First-principles data

With DFT-r2SCAN, we obtain for the (001) surface of VW4Si10 (Fmmm) (11.3 Å film) a specific surface energy of 2.47 J m⁻².

Calculations on the Al2Zn3Ag3(010) surface (C2/m, No. 12) (4.6 Å film) with DFT-HSE06 yield a calculated energy band gap of 0.00 eV.

With HSEsol, we obtain for the Hg2SiS4(100) surface (I-42m, No. 121) (8.7 Å film) an ionization potential of 6.92 eV.

With DFT-HSE06, we obtain for double perovskite CuIrSr2O6 (remark: not the ground state; doubtful) a calculated energy band gap of 0.89 eV.

With DFT-HSE06, we obtain for CrTi2HfC4 (P-1, No. 2) a DOS within ~0.4 eV of E_F of 0.177 states/eV per atom, a spin polarisation near the Fermi level of 45.74 % and a max. atomic spin moment m_s of 2.129 μB.

With v2-sregTM, we obtain for the AlAgYLa(110) surface (P4mm, No. 99) (5.0 Å film) a WF of 3.05 eV.

With DFT-HSE06, we obtain for In(Mg) in Rh2Mg (Fd-3m, No. 227) (1 in 8) an energy of substitution of 0.31 eV.

Calculations on SnRh6Hf (P4/mmm, No. 123) with DFT-PBEsol yield a DOS within ~0.4 eV of E_F of 0.941 states/eV per atom.

Calculations on the AlAgAu2(110) surface (P4/mmm, No. 123) (6.6 Å film) with DFT-PBEsol (remark: doubtful) yield a DOS within ~0.2 eV of E_F of 0.272 states/eV per atom.

Calculations on the TaInO4(100) surface (Cmmm, No. 65) (10.1 Å film) with DFT-HSE06 yield a mean nearest-neighbour (NN) spacing of 1.951 Å, a height difference between the highest and lowest nuclei in the film of 9.597 Å and a shortest nearest-neighbor distance of 1.832 Å.

Calculations on Bi substituting for Zn in KZnB3O6 (P-1) (1 in 4) with DFT-PBEsol yield a total spin magnetic moment of the cell of 1 μB.

With DFT-HSE06, we obtain for ZrTi6Sb6 (P6/mmm) a DOS within ~0.4 eV of E_F of 0.358 states/eV per atom.